With r2SCAN with hybrid band edges, we obtain for amorphous SiO2 on GaN (remark: a learned potential made the glass) a hole barrier from GaN into SiO₂ of 2.93 eV. In experiments on the interface of GaN with SiO2, the valence band offset is 2.4 eV (GaN's edge is the higher, ALD film, XPS).
Calculations on the interface of CdZnO (Cd fraction 0.125) with MgZnO (Mg fraction 0.125) on a (0001) ZnO substrate with HSE06 with spin–orbit coupling yield an electron barrier from Cd₀.₁₂₅Zn₀.₈₇₅O into Mg₀.₁₂₅Zn₀.₈₇₅O of 0.478 eV, a theoretical bandgap of Cd₀.₁₂₅Zn₀.₈₇₅O of 2.12 eV and a theoretical bandgap of Mg₀.₁₂₅Zn₀.₈₇₅O of 2.74 eV.
With r2SCAN+rVV10, we obtain for the hexagonal SrIn₂P₂(101̄0)/β-BaCu₄S₃(011) interface a work of interfacial separation of 0.740 J m⁻², a shortest interfacial contact distance of 2.53 Å and an interfacial dipole energy of -0.750 eV.
With r2SCAN+rVV10 with HSE06 band edges, we obtain for I41/amd ScVO4(101) on P63/mmc CuAlO2(10-10) a hole barrier from ScVO₄ into CuAlO₂ of -2.50 eV and an electron barrier from CuAlO₂ into ScVO₄ of -1.86 eV.